Calculated properties

[HSE06+D3(BJ)] NbWS3Te in No. 156: atomic volume = 18.8 A^3/atom
[mBEEF] ordered ZnGe0.5Si0.5Sb2 in No. 82: atomic volume = 27.9 A^3/atom
[DFT-r2SCAN] Pb4SeTe3 in P4/mmm: atomic volume = 33.6 A^3/atom
[BEEF-vdW] Cs2H2SeS in Pm: atomic volume = 35.3 A^3/atom
[optB88-vdW] PbSnSi2O8 in No. 65: atomic volume = 10.6 A^3/atom
[DFT-PBEsol] Rh3Y2Si in No. 166: atomic volume = 16.8 A^3/atom
[HISS] AlIn6AsSb6 in No. 44: atomic volume = 32.5 A^3/atom
[MACE-MPA-0 (machine-learned potential)] Al4Cu3Pt in No. 123: atomic volume = 13.6 A^3/atom
[DFT-HSE06] PdCoHf2Ge2 in No. 156: atomic volume = 16.3 A^3/atom
[DFT (LDA)] Zn2Mg4S4TeSe in No. 8: atomic volume = 22.8 A^3/atom
[TM] LiAuP2 in Cm: atomic volume = 18.4 A^3/atom
[SCAN+rVV10] ZrBi2BaO6 in No. 148: atomic volume = 17.2 A^3/atom